The (11-20) surface of ScAl2F9 in P-3m1 was studied in r²SCAN, where its surface formation energy equals 0.91 J/m2.